compound	symmetry	functional	formation energy from the elements [eV atom⁻¹]
WB6	P6_3/mmc	DFT (PBE)	-0.06
Ta3Mn8Al5	P4/mmm	DFT (r2SCAN)	-0.24
FeRuSbO6	P4_2nm	r2SCAN+U	-1.55
BaV2O5(OH)	P1	r2SCAN+U	-2.49
BaAlO(BO3)	P3	DFT (r2SCAN)	-3.05
MnFe5Pt2	P-4m2	DFT (r2SCAN)	-0.20
Ba2Rh3In	R-3m	DFT (r2SCAN)	-0.34
PbSb2F12	P-3	DFT (r2SCAN)	-2.50
Tl2Hg2Se3S	P1	r2SCAN+rVV10	-0.28
Cd2SiS4	I-42m	DFT (r2SCAN)	-0.80
GaNb4Te4Se4	F-43m	DFT (PBE)	-0.67
PdSnF8	Imm2	r2SCAN+rVV10	-2.00